We ran GGA-PBEsol on monoclinic As₃B₂PSb₂ in Cm, monoclinic and found that its enthalpy of formation is 0.12 eV atom⁻¹.

We ran r²SCAN+D3(BJ)-ATM+SOC on Hf3Nb3Ir2 in Pmm2 and found that its enthalpy of formation is -0.51 eV atom⁻¹.

We ran HSE on orthorhombic vanadium molybdenum oxide V₂MoO₈ in Cmm2, orthorhombic (remark: doubtful: it includes the strain energy of another functional's geometry) and found that its enthalpy of formation is -2.17 eV atom⁻¹.

When Ba2OsN2 in I4/mmm is calculated with PET-OMat-S (machine-learned potential), the enthalpy of formation is -0.45 eV atom⁻¹.

We ran GGA-PBEsol on NbMoIr2Co4 in Cmmm and found that its enthalpy of formation is -0.24 eV atom⁻¹.

We ran GGA-PBEsol on monoclinic ordered PtSi₀.₂₅Ge₀.₇₅ in Pm, monoclinic and found that its enthalpy of formation is -0.56 eV atom⁻¹.

When La2CoIn8 in P4/mmm is calculated with SevenNet-l3i5 (machine-learned potential), the enthalpy of formation is -0.38 eV atom⁻¹.

When cubic titanium gallium nitride Ti₆Ga₂N in Fm3̄m, cubic is calculated with MACE-MPA-0 (machine-learned potential), the enthalpy of formation is -0.71 eV atom⁻¹.

When monoclinic niobium tungsten molybdenum telluride NbWMoTe₆ in Cm, monoclinic is calculated with optB88-vdW (remark: doubtful: it includes the strain energy of another functional's geometry), the enthalpy of formation is -0.16 eV atom⁻¹.

We ran MACE-MPA-0 (machine-learned potential) on monoclinic zirconium manganese silicide Zr₂MnSi₂ in C2/m, monoclinic and found that its enthalpy of formation is -0.81 eV atom⁻¹.

We ran SevenNet-0 (machine-learned potential) on orthorhombic lanthanum zinc palladium nitride La₄ZnPdN₄ in Cmmm, orthorhombic and found that its enthalpy of formation is -1.07 eV atom⁻¹.

We ran HSE on Ag8InSn2 in C2/m and found that its enthalpy of formation is -0.01 eV atom⁻¹.